Calculated properties

RPA+ on r2SCAN's orbitals gives a neutral missing oxygen atom in corundum alumina (charge state 0) (remark: this method missed its lab check) an energy of formation taking half the total energy of an isolated O2 molecule as the reference of 7.51 eV. DFT (r2SCAN) predicts that a neutral missing fluorine atom in rock salt rubidium fluoride (charge state 0, unpaired electrons: 1) (remark: not checked against measurements) has an energy of formation taking half the total energy of an isolated F2 molecule as the reference of 6.39 eV.